Calculated properties

an O vacancy with added 2 F near the interface of amorphous La2O3 on amorphous HfO2, 0.5 Å into the amorphous HfO2 from interface 1 by HSE06 (remark: one site in one model; includes a wider rearrangement of the stack; not checked against measurements) → binding energy (positive if bound) relative to 2 separate atoms of interstitial F 5.8 Å into the amorphous HfO2 (Fermi level at the CBM of amorphous La2O3) 0.64 eV